First-principles data

## B4 Co4 Gd1 in P4<sub>2</sub>/nmc, +1.2% [110] uniaxial strain
MACE-MPA-0 (machine-learned potential) results
energy relative to the unstrained cell: 1.474 meV/atom
uniaxial stress, positive in tension: 4.053 GPa